Calculated properties

DFT-r2SCAN predicts that trigonal ScIn3O3 in P3 has a calculated band gap of 0.0 eV. DFT-r2SCAN gives orthorhombic CuIn2Si2N5 in Aea2 a net moment of 0.0 μB per atom. DFT-r2SCAN predicts that monoclinic PtAu2ZrO5 in Pm has a net moment of 0.0 μB per atom. DFT-r2SCAN predicts that monoclinic Fe3NbO6 in Cc has a net moment of 0.0 μB per atom. DFT-r2SCAN predicts that monoclinic GaZr2MoN5 in C2/m has a net moment of 0.0 μB per atom. r2SCAN+rVV10 gives monoclinic Mn5CP2 in C2/m an energy of formation of -0.4 eV per atom. DFT (HSE06) gives orthorhombic FeO (iron monoxide) in Immm (start: HSE06) a band gap of the HSE06 run from which G0W0 starts of 2.02 eV. DFT-r2SCAN predicts that orthorhombic Y5B2 in Pmm2 has a density of 4.40 g/cm³, an energy above competing phases of 49 meV/atom, a cohesive energy of 4.93 eV/atom and a states at Fermi level of 0.67 per eV per atom.